Calculated properties

TaTi5 in P2/m
functional: r²SCAN
bulk modulus B_0: 125 GPa

MoWSnS6, point defect V_S^{×} (next to 1 Sn and 2 W) in a sheet, 27-site supercell
functional: LDA
valence band maximum below the vacuum level: 5.60 eV

Ca2AlSi, (010) film, about 11 Å thick (on the ordered crystal's own axes), with Li for the outermost Ca
functional: GGA-PBEsol
WF: 3.88 eV

Sb6Se4S2Te3 in P-1
functional: HSE06+D3
volume per atom: 28.7 Å³/atom

Pd3AuSn2Sb6 in R-3, (0001) surface, 11.3 Å film
functional: N12
WF: 3.96 eV

MoV8 (100) surface in I4/mmm, d_slab = 13.4 Å
functional: GGA-PBEsol
γ_surf: 2.83 J/m^2

Ag3SeF2 in Immm, point defect V_Se^{×}, 30-site supercell
functional: HSE
density of states within about 0.4 eV of the Fermi energy: 0.152 states/eV per atom

In3AlGa2Sb6 in P31m
functional: LDA
isotropic aggregate V_P: 3.889 km/s
v_t (polycrystal): 2.160 km/s
Debye temperature from elastic constants: 228.4 K

Rh3Bi2S2 in I213, Br substituting for S, 1 in 8
functional: GGA-PBEsol
energy of substitution: 0.82 eV

NbCoTe2 in P3m1
functional: DD-RSH-CAM
calculated largest energy gap near the Fermi level: 0.642 eV
calculated occupied-unoccupied gap: 0.642 eV

Co2Ag3Al3 in Cm, (010) surface, 4.3 Å film
functional: HSE03
remark: doubtful
WF: 4.10 eV

FeSi-type AlPd, point defect Cd_Pd, 1/32 substitution
functional: TM
density of states within about 0.4 eV of the Fermi energy: 0.206 states/eV per atom

Cu2SrAsSb (100) surface in P4/nmm, d_slab = 8.8 Å
functional: OFR2
WF: 4.03 eV

Cu4Zr3Si4 in C2/m, point defect W_Zr (12-fold site), 1/9 substitution
functional: LDA
density of states within about 0.4 eV of the Fermi energy: 0.435 states/eV per atom

NiIrScY (110) surface in F-43m, d_slab = 4.6 Å
functional: v2-sregTM
density of states within about 0.2 eV of the Fermi energy: 0.748 states/eV per atom

Al2In3P3Sb2 (010) surface in Cm, d_slab = 8.4 Å
functional: r²SCAN
calculated VBM–CBM gap: 1.45 eV

HfScNbB6 in P-6m2
functional: r²SCAN
density ρ: 7.322 g/cc
average nearest-neighbor distance: 2.019 Å
unit-cell parameter a: 5.392 Å
c-axis lattice parameter: 3.434 Å
average distance from Sc to its 12 nearest neighbors: 2.486 Å
average distance from Hf to its 12 nearest neighbors: 2.490 Å

NiPdMg2 in P4/mmm
functional: HSE
density of states within about 0.4 eV of the Fermi energy: 0.275 states/eV per atom

RhIr8 (100) surface in I4/mmm, d_slab = 12.2 Å
functional: r²SCAN
γ_surf: 3.24 J/m^2

vanadium aluminum carbide (11-20) surface in R3m, d_slab = 4.3 Å
functional: r²SCAN
γ_surf: 2.77 J/m^2

ZnAuZr2 (110) surface in P4/mmm, d_slab = 4.4 Å
functional: HSE
calculated VBM–CBM gap: 0.00 eV

Mg15Rh3CuHg2 in C2/m
functional: r²SCAN
bulk modulus B_0: 59 GPa

Na2MnSnSe4 in I-4, Ga substituting for Sn, 1 in 4
functional: MACE-MPA-0 (machine-learned potential)
energy of substitution: -0.47 eV

CoZr3Si3 in C2/m, point defect V_Zr^{×} (8-fold site), 42-site supercell
functional: GGA-PBEsol
density of states within about 0.4 eV of the Fermi energy: 0.572 states/eV per atom

CdAl5Co6Si3 in C2/m, two solute atoms near each other
functional: BLYP
density of states within about 0.4 eV of the Fermi energy: 0.618 states/eV per atom

V2CoOs in P4/mmm
functional: GGA-PBEsol
density ρ: 11.53 g/cc
average nearest-neighbor distance: 2.542 Å
average distance from Co to its 8 nearest neighbors: 2.542 Å
average distance from Os to its 8 nearest neighbors: 2.542 Å

RhPt4Al5 in P4/m, (110) surface, 4.8 Å film
functional: r²SCAN
density of states within about 0.2 eV of the Fermi energy: 0.454 states/eV per atom

SnAuAs (11-20) surface in P3m1, d_slab = 3.9 Å
functional: optB88-vdW
remark: doubtful: it includes the strain energy of another functional's geometry
γ_surf: 0.56 J/m^2

NiRh2Cs2S4 (110) surface in Fmmm, d_slab = 7.6 Å
functional: LDA
net magnetization: 0.07 μB per atom

CuPt-ordered In2PAs in R3m
functional: r²SCAN
unit-cell parameter a: 4.246 Å
c-axis lattice parameter: 20.82 Å

Sc5ZrRu6 in Immm
functional: PET-OMAD-S (machine-learned potential)
G_H: 54.90 GPa
E_Hill: 146.4 GPa
Hill-averaged Poisson ratio: 0.333
isotropic aggregate V_P: 5.238 km/s
v_t (polycrystal): 2.622 km/s
Debye temperature from elastic constants: 347.6 K

CuNiSr2 in R3m, point defect V_Ni^{×}, 28-site supercell
functional: GGA-PBEsol
density of states within about 0.4 eV of the Fermi energy: 0.692 states/eV per atom